DFT results

With r2SCAN, we obtain for Ca6GaAu7 [P1, no. 1] (long dopant–dopant distance) (remark: doubtful: the cells may differ in a second way, such as a distortion that only some of them made, so their differences needn't come from the stated change) a defect pairing energy (negative when pairing is favourable) of -0.221 eV.
Calculations on BaMn3As3 [P63/m, no. 176] with r2SCAN (remark: doubtful: it relaxed to a cell whose proportions differ from the given one's by over 8%) yield a polycrystalline transverse sound velocity of 1.930 km s⁻¹ and a θD from elastic constants of 225.9 K.
Calculations on La2H5 [I41/amd] with PBEsol yield a cell volume per atom of 12.2 Å^3/atom.
With AM05, we obtain for a neutral oxygen vacancy (site 1 of 2) in Sr3MoO6 [R-3, no. 148] (40-atom supercell) a total magnetization of the cell of 2 μB and a maximum local spin moment of 0.645 μB.
With r2SCAN, we obtain for a silicon-on-zinc substitution in orthorhombic perovskite zinc metagermanate (sublattice concentration 1/8) a substitution energy of 2.49 eV.
With r²SCAN+D3(BJ), we obtain for an iodine-on-tellurium substitution in W2Mo2S7Te [Pm, no. 6] (sublattice concentration 1/4) a cell parameter a of 5.540 Å, a lattice parameter b of 3.215 Å, a lattice parameter c of 12.74 Å, an avg. dopant–NN distance (3 neighbors) of 2.777 Å and a relative change in volume per atom of -0.160 %.
With PET-MAD-S 1.6 (machine-learned potential), we obtain for La2Pd3AgP4 [P-4m2, no. 115] an elastic tensor component C44 of 30.49 GPa and an isotropic Poisson ratio (VRH) of 0.367.
Calculations on a neutral rubidium vacancy in Cs2RbGaF6 [Fm-3m, no. 225] (40-atom supercell) with BLYP yield a total magnetization of the cell of 0.995 μB and a maximum local spin moment of 0.069 μB.
With rMS-RPBEl, we obtain for the (110) surface plane of Ti3FeRh2 [P4/mmm, no. 123] (d_slab = 8.2 Å) an electron work function of 4.17 eV.
With HISS, we obtain for a 2D slab of cobalt(III) chloride [C2/m, no. 12] (2 ML) (remark: doubtful) an electron band mass of 6.30 m_0.
Calculations on a manganese-on-tantalum substitution in M-yttrium tantalate [C2/c, no. 15] (sublattice concentration 1/4) with r2SCAN yield a total magnetization of the cell of 2 μB and a maximum local spin moment of 1.790 μB.
Calculations on Nb2RuAl3 [P63/mmc, no. 194] with HSE06 yield a N(E) within ~0.4 eV of EF of 0.507 states/eV per atom.
Calculations on the (10-11) surface plane of PtAg2 [P-3m1, no. 164] (d_slab = 4.6 Å) with HSE06 (remark: doubtful: it includes the strain energy of another functional's geometry) yield a surface energy per unit area of 1.34 J/m2.
With LDA, we obtain for a neutral ruthenium vacancy in RuPtO4 [I41md, no. 109] (24-atom supercell) a N(E) within ~0.4 eV of EF of 0.517 states/eV per atom.
Calculations on a neutral native selenium interstitial in Y5SiSe5 [P-1, no. 2] (33-atom supercell) with HSE06 yield a N(E) within ~0.4 eV of EF of 0.208 states/eV per atom.
Calculations on Ti3PdNi2 [P4/mmm, no. 123] with PBEsol (remark: without LO-TO splitting) yield an ω_max(Γ) of 256 1/cm.
With PBEsol, we obtain for a platinum-on-rhodium substitution in SrRh2O6 [P-31m, no. 162] (sublattice concentration 1/6) a cell parameter a of 5.203 Å, a lattice parameter c of 5.190 Å, an avg. dopant–NN distance (6 neighbors) of 1.963 Å and a relative change in volume per atom of 0.872 %.
Calculations on Cd3STe2 [Imm2, no. 44] with PET-OMat-S+D3(BJ) (machine-learned potential) yield a cell volume per atom of 31.2 Å^3/atom.
With r²SCAN+rVV10, we obtain for a sheet of TiSnPtS6 [R3] (4 layers) an electron band mass of 1.00 m_0.
Calculations on a lead-on-aluminum substitution in AgZn2AlO4 [I-42m, no. 121] (sublattice concentration 1/4) with SevenNet-0 (machine-learned potential) yield a substitution energy of 6.14 eV.
With r2SCAN, we obtain for the (110) surface of UTi2O6 [C2/m] (6.8 Å film) a surface energy per unit area of 0.83 J/m2.
Calculations on Ca2ScOsO6 [P21/c] with HISS (remark: not the ground state) yield a computed bandgap energy of 2.78 eV.
Calculations on K3Ag3As2 [R-3m, no. 166] with r2SCAN yield a B0 of 27 GPa.
Calculations on Cd6S5Se [C222, no. 21] with AM05 yield an electron band mass of 0.11 m_0.